When the dissociation of adsorbed BH₃ into adsorbed BH₂ and H on F-precovered Ru(0001) (11.8 F atoms per nm²) (surface cell area 1.02 nm²) is calculated with RPBE//rev-vdW-DF2 (remark: not checked against measurements), the ΔE_rxn (species adsorbed separately) is 0.07 eV. We ran HISS on the nitrogen vacancy with added fluorine near the interface between Si₃N₄ and (001) silicon (3.7 Å from interface 1 on the amorphous Si₃N₄ side) (remark: one site in one model; shallow levels aren't counted) and found that its most stable defect charge state with the Fermi energy at the top of the silicon valence band is 2 e and its equilibrium defect charge for the Fermi level at EC of Si is 0.00 e. When the dissociation of adsorbed HCOOH into adsorbed HCOO and H on Br-precovered Mo(321) (6.3 Br atoms per nm²) (surface cell area 1.11 nm²) is calculated with harmonic transition-state theory on optB88-vdW//rev-vdW-DF2 (remark: the same calculation in rev-vdW-DF2 missed its lab check on clean surfaces' barriers; any barrier to entering the layer is left out), the log10 of the reactive sticking probability at 300 °C, assuming no blocking by the layer is 0.0. When O3 adsorbed on hydroxylated α-Al2O3(1-102), with 4.1 terminal OH and 4.1 bridging OH per nm² (coverage 0.82 per nm², intact) is calculated with r2SCAN+rVV10, the surface deformation energy is 0.28 eV, the adsorbate deformation energy is 0.13 eV, the interaction energy of adsorbate and substrate frozen in their adsorbed geometries is -1.47 eV, the ΔEc,nl on adsorption (nonlocal dispersion term) is -0.23 eV, the change in zero-point energy upon adsorption is 0.07 eV and the maximum harmonic frequency of the adsorbate is 1272 cm^-1. We ran DD-r2SCAN on Fe_Hf in ordered Hf₀.₅Zr₀.₅O₂ (space group Pc) (total spin moment of 6 μB in the 0 charge state and 5 μB in the -1 charge state) (remark: the same atoms are lower as another defect; the spin is unsure; such values missed their lab check) and found that its energy released on relaxing charge state 0 from the equilibrium geometry of charge state -1 to its own is 1.18 eV, its electron–phonon coupling strength (Huang–Rhys factor) in charge state 0, from the geometry of charge state -1 is 33, its effective harmonic phonon energy of the q = 0 potential energy curve in the 0/-1 configuration coordinate diagram is 30 meV, its energy released on relaxing charge state -1 from the equilibrium geometry of charge state 0 to its own is 1.37 eV, its electron–phonon coupling strength (Huang–Rhys factor) in charge state -1, from the geometry of charge state 0 is 37 and its effective harmonic phonon energy of the q = -1 potential energy curve in the 0/-1 configuration coordinate diagram is 33 meV. We ran HISS on O_i point defect near the interface of a-Al₂O₃ on a-In₃GaZn₂O₈ (2.7 Å into the amorphous In3GaZn2O8 from interface 1, bonded to 1 In + 1 O + 1 Zn at charge +1, bonded to 2 Ga + 1 In at charge -2, Fermi level at the VBM of amorphous In3GaZn2O8, against O2 molecules) (remark: one site in one model; not converged with the cell's size; not checked against measurements) and found that its formation energy, charge state -2 is 5.36 eV. We ran r2SCAN+rVV10 on the band of the Mo-O stretch of OH bonded to Mo (mixed with the motion of the slab's own bonds; one mode per cell) at the reacting site after the step O-MoCl3(OH)* + H2O → O-MoCl2(OH)2* + HCl (earlier: MoCl5 binds at O-H and loses Cl as HCl, then H2O replaces the grafted group's Cl with OH, releasing HCl) on OH-terminated α-cristobalite SiO₂(101) with 4.9 single Si-OH groups per nm² (cell area 1.6 nm²) (remark: such values missed their lab check in r2SCAN+rVV10; the product may have lower forms; less sure, as it couples to atoms that were held) and found that its wave number (harmonic) is 682 cm^-1 and its harmonic wavenumber after deuteration (H → D) is 674 cm^-1. When C14 YOs₂ is calculated with LAK (remark: not checked against measurements; the lattice has imaginary phonons at 295 K in one or more functionals), the Fermi surface area (both spin channels included) is 28.7 Å⁻², the ⟨vF⟩ is 3.52 ×10⁵ m/s and the density of states at the Fermi level is 1.07 states/(eV atom). We ran r2SCAN+rVV10 on the reaction Ga(C2H5)2* → GaC2H5* + H* + C2H4(g) (β-hydride elimination; the group's β H atom goes to a surface Ge atom that is three or more bonds from its site) at the two atoms of one dimer (Ge-Ga(C2H5)2 and Ge-H) on Ge-capped Si(001)-(2×1) surface, otherwise clean (2.36 nm² supercell) (remark: not checked against measurements; the surface rearranged as it relaxed) and found that its E(separated products) − E(initial state) is 0.57 eV, its reaction energy to the adsorbed products, before desorption is 0.11 eV and its volatile by-product desorption energy is 0.47 eV. We ran LAK on r2SCAN geometries on a Ga atom (bonded to 4 O at 1.81 to 1.88 Å) in a-GaZnO (Ga:Zn = 1:1) (non-defective cell, melt-quench realization 3) (remark: such values missed their lab check; a learned potential made the glass) and found that its quadrupole interaction constant C_Q of the ⁷¹Ga nucleus is -6.6 MHz. We ran r2SCAN+rVV10 on the ligand transfer F* + SiHCl(CH3)2 → Cl* + SiHF(CH3)2, which hands Cl to a top Ga atom (originally bonded to 3 F and 2 O) on fluorinated (010)-oriented beta-phase Ga₂O₃, fluorine areal density 11.6×10¹⁴ cm⁻² (1.37 nm² surface cell) (remark: not checked against measurements; the ligand ends on another atom; the surface is metastable, as it has a lower form) and found that its reaction energy from the most strongly bound state found to the separated products is 1.21 eV. When the reaction Si2H6* + F* → SiH3SiH2* + HF* on Ru/Si-terminated CsCl-type RuSi(110) precovered with 12.3 F per nm² (surface cell area 0.97 nm²) is calculated with harmonic transition-state theory on RPBE//rev-vdW-DF2 (remark: the surface itself rearranges; the layer rearranges into a lower form than its reference; an adsorbed state may be short-lived; it may split as it lands; the layer has a lower arrangement that the search missed; may include a further rebuilding of the surface; only an estimate, as no saddle converged), the base-10 logarithm of the per-site forward rate constant in s⁻¹ at 200 °C and unit coverages is -10.7, the base-10 logarithm of the per-site forward rate constant in s⁻¹ at 300 °C and unit coverages is -7.1 and the base-10 logarithm of the per-site forward rate constant in s⁻¹ at 400 °C and unit coverages is -4.5. We ran r2SCAN on HSE06 geometries on the (Be_Si + S_C) complex in 4H-silicon carbide (space group P6₃mc) (4H polytype, charge +1, spin 1/2, on the hexagonal site of Si and the quasi-cubic site of C, about C1 symmetry, nucleus: Si with 4 C at 1.87 to 1.90 Å, 1.87 Å from the atom with the most spin) (remark: the isotropic part lacks core polarization) and found that its A_iso(²⁹Si) is 22.6 MHz and its ²⁹Si anisotropic hyperfine parameter b (with A∥ = a + 2b) is -1.41 MHz. When the (Na_Sr + Sc_Ti) complex in antiferrodistortive STO (charge -1, spin 1/2, about C1 symmetry, nucleus: Sr with 12 O at 2.63 to 2.88 Å, 2.87 Å from the atom with the most spin) is calculated with r2SCAN on HSE06 geometries (remark: this charge is never the stable one; some of the distortion may be the host's own), the ⁸⁷Sr quadrupolar coupling constant CQ is 7.28 MHz and the Voronoi spin population of the atom is -0.002 electrons. When one He atom in amorphous Sc2O3 (at one cell's bottleneck, in a ring of 3 Sc and 3 O atoms, centred 1.82 Å from the nearest atom of the undisturbed glass, closest contact He to O 2.01 Å) is calculated with rev-vdW-DF2 on r2SCAN+rVV10 geometries (remark: not checked against measurements; a learned potential made the glass), the permeation activation energy EP (maximum along the most favorable pathway through the glass, measured from the free gas) is 1.72 eV and the diffusion barrier (highest point on the lowest-barrier path through the glass, relative to the lowest-energy site) is 1.04 eV. We ran HSE06 on Ti on Hf's site next to interstitial O in HfO2 (space group Pca21) (charge -1, spin 1/2, about C1 symmetry, nucleus: Hf with 7 O at 2.06 to 2.23 Å, 2.06 Å from the atom with the most spin) (remark: this charge is never the stable one; the electron may be partly the host's own; the isotropic part lacks core polarization) and found that its ¹⁷⁷Hf isotropic hyperfine parameter a_iso is -10.2 MHz and its dipolar ¹⁷⁷Hf hyperfine coupling constant T (A∥ = a_iso + 2T) is -0.43 MHz. We ran r2SCAN on As on Ga's site next to B on Ga's site in zinc-blende GaAs (space group F-43m) (charge 0, Cs symmetry, local vibrational mode: the 2nd highest of 3) and found that its ¹¹B→¹⁰B isotope shift of the harmonic frequency for the defect's B atom is 22.6 cm^-1. When diffusion of oxygen atoms along the Σ9 coincidence-site-lattice symmetric tilt boundary (114)[11̄0] in fcc copper is calculated with PBEsol (remark: the same calculation in r2SCAN missed its lab check), the relative energy of substitutional O, referenced to the most stable O state there is 0.60 eV and the interstitial O energy relative to the most stable O site there is 0.00 eV. We ran rev-vdW-DF2 on Rh(cod)Cp adsorbed on Rh(111) precovered with 7.6 CO per nm² (1.57 nm² cell, cod: 1,5-cyclooctadiene) and found that its Bader charge on the adsorbate (net) is 0.60 e, its adsorption-induced work function change is -1.85 eV and its maximum harmonic vibrational wavenumber of the adsorbate is 3130 cm^-1. When Er_Mo in hexagonal molybdenum ditelluride (μi = μi(pure element) for every species) is calculated with HSE06 (remark: a hybrid suits this metal reservoir poorly; the guest's 4f shell is frozen; not checked against measurements), the formation energy with the Fermi level at midgap is -0.82 eV, the favored charge state for the Fermi level at the gap center is -1 e, the formation energy at the VBM for charge state 0 is -0.62 eV, the formation energy at the VBM for charge state -1 is -0.22 eV, the formation energy at the VBM for charge state -2 is 0.52 eV and the formation energy at the VBM for charge state -3 is 1.67 eV. When the (Ge_Si + Siᵢ) complex in silicon-I (net spin moment: 1 μB for charge +1, 0 μB for charge 0, metastable defect configuration for charge 0) is calculated with DD-r2SCAN (remark: one charge is never the lowest (negative U); it has rearranged away from the named sites; one vibration describes it poorly; such values missed their lab check), the electron–phonon coupling strength (Huang–Rhys factor) in charge state +1, from the geometry of charge state 0 is 25, the effective harmonic phonon energy of the q = +1 potential energy curve in the +1/0 configuration coordinate diagram is 18 meV, the electron–phonon coupling strength (Huang–Rhys factor) in charge state 0, from the geometry of charge state +1 is 18, the effective harmonic phonon energy of the q = 0 potential energy curve in the +1/0 configuration coordinate diagram is 12 meV, the emission FWHM at 0 K for electron capture in charge state +1 is 0.09 eV and the PL FWHM (0 K, hole capture, initial charge 0) is 0.18 eV. When the Si-N bond-breaking reaction in wet etching of silicon nitride (modeled as a Si(NHSiH₃)(NH₂)₂-NHSiH₃ cluster) by aqueous OH⁻ with N(CH₃)₄⁺ (with 3 extra water molecules treated explicitly, 1 mol L⁻¹ preassembled etchant, via an associative pathway) is calculated with ωB97M-V/SMD//B3LYP-D4 (remark: this method missed its lab check; the change with temperature is unreliable; ωB97M-V's Si-N barriers are far below those from measured etch rates), the Gibbs free energy barrier at 80 °C (largest rise from the reactants or any preceding minimum) is 66.2 kJ/mol and the log10 k (Eyring, per bond, k in s⁻¹, 80 °C, 1 M preassociated etchant) is 3.1. When SiHCl₃* → SiHCl₂* + Cl* on Co/Si-terminated CoSi(100) with 3.2 Me-amd per nm² (1.56 nm² cell, Me-amd: N,N'-dimethylacetamidinate) is calculated with harmonic transition-state theory on RPBE//rev-vdW-DF2 (remark: the layer rearranges into a lower form than its reference; the layer has a lower arrangement that the search missed; the barrier may be too low, as DFT didn't follow the whole path), the log10 of the reverse rate coefficient in s⁻¹ per surface site at 300 °C, for unit coverages of the reacting species is 13.1. When Rh_Ti in pentatitanium trisilicide (space group P6₃/mcm) (most favorable crystallographically distinct site, rich conditions limited only by the pure elements or spontaneous vacancies, no other intermetallics or compounds included) is calculated with r2SCAN (remark: not checked against measurements), the solution energy of Rh under Ti-rich conditions, relative to bulk Rh is 0.01 eV and the solution energy of Rh under Si-rich conditions, relative to bulk Rh is -1.29 eV. We ran r2SCAN on an added Pd atom in TaN (space group P-6m2) (having taken the site of one N, which it pushed off) and found that its net Bader charge of palladium is -0.80 e, its local magnetic moment on Pd is 0 Bohr magnetons, its trace of the relaxation volume tensor is 25.4 Å³, its d_min(Pd-N) is 2.02 angstrom and its d_min(Pd-Ta) is 2.39 angstrom. When cobalt (space group P6₃/mmc) (sheared along [1̄21̄0] on (101̄0), cell otherwise free to relax) is calculated with PBEsol, the E_strain at shear strain γ = 1.4% is 0.7 meV per atom, the E_strain at shear strain γ = 3.5% is 4.4 meV per atom, the E_strain at shear strain γ = 7% is 16.8 meV per atom, the E_strain at shear strain γ = 10.5% is 35.3 meV per atom, the E_strain at shear strain γ = 12.2% is 45.8 meV per atom and the E_strain at shear strain γ = 14% is 56.4 meV per atom. When Pd on Al's site in Ga7AlAs8 (space group F-43m) (an ordered alloy, with the pure elements as reservoirs) is calculated with HSE06 (remark: a lower state may be missing; a hybrid suits this metal reservoir poorly; not checked against measurements), the formation energy at the VBM for charge state -2 is 4.14 eV. When ferroelectric orthorhombic (Pca2_1) Hf₀.₅Zr₀.₅O₂(001) sandwiched between short-circuited Mo(001) electrodes (monodomain ferroelectric 8 cation layers thick, bcc Mo strained to be commensurate with it, ordered cation sublattice, sharp interfaces, zero of polarization at cubic fluorite) is calculated with RPBE on r2SCAN+rVV10 geometries (remark: the same calculation in r2SCAN+rVV10 missed its lab check; the electrode is strained by up to 5.6%; includes any change in the interface's bonding), the ferroelectric modulation of the electron barrier height (polarisation away from minus towards the electrode) is -0.41 eV. We ran optB86b-vdW on r2SCAN geometries on Au in solid solution in hafnium (space group P6₃/mmc) (remark: the same calculation in r2SCAN missed its lab check on differences between solutes) and found that its Q_vac (equilibrium, from the most stable site) is 2.99 eV. We ran ωB97M-V/SMD//B3LYP-D4 on the second intermediate in the aqueous cleavage of the Ti-O bond of TiF3-OSi(OH)3 (a cluster model of a silicate of Ti) by HF with H3O⁺ (3 further explicit waters, etchant at 1 mol/L, its parts already together, a path on which the metal first binds the new group; at this point: with the bond whole and a new group other than water on the metal) and found that its Wiberg bond order between the central Ti and the leaving O is 0.23, its q_IAO(central Ti) is 1.66 e and its leaving O atom charge (IAO) is -0.87 e. When Zn on Ga's site next to a vacancy of P in zinc-blende GaP (space group F-43m) (in its lowest form at each charge) is calculated with HSE06 (remark: not checked against measurements), the ε(+2/0) − E_VBM at ΔV/V = -1.5% (hydrostatic) is 0.392 eV, the ε(+2/0) − E_VBM at ΔV/V = +1.5% (hydrostatic) is 0.607 eV, the (+2/0) transition level above the valence band maximum under -2% biaxial (001) in-plane strain, for the lowest-energy orientation is 0.208 eV, the (+2/0) transition level above the valence band maximum under +2% biaxial (001) in-plane strain, for the lowest-energy orientation is 0.504 eV, the Fermi level above EV at which the stable charge state changes between +2 and 0, for the lowest-energy defect orientation at -1% strain under uniaxial stress along [110] is 0.374 eV and the Fermi level above EV at which the stable charge state changes between +2 and 0, for the lowest-energy defect orientation at +1% strain under uniaxial stress along [110] is 0.503 eV. We ran r2SCAN on Ga on As's site near the interface of Al2O3 on cation-terminated In0.5Ga0.5As(001) (2.6 Å into the In0.5Ga0.5As from interface 1, the upper cation-terminated (001) face of In0.5Ga0.5As against Al2O3, at a site bonded to 2 Ga + 2 In) (remark: one site in one model; includes a wider rearrangement of the stack; not converged with the cell's size; the same calculation in HSE06 missed its lab check) and found that its effective Hubbard correlation energy U of the defect at charge -1 is -0.12 eV.